Computed values

PtIrRaSe₂O₄ (C2, #5) by DFT (PBEsol) → ΔEf -0.85 eV/atom
ReWMoTaSe₈ (Pmm2, #25) by rVV10 → ΔEf -0.47 eV/atom
MoW₄S₇Se₃ (Cm, #8) by rVV10 → ΔEf -0.78 eV/atom
Ti2MoWCo6Pt6 (I-42m) by TM (remark: doubtful: it includes the strain energy of another functional's geometry) → ΔEf -0.30 eV/atom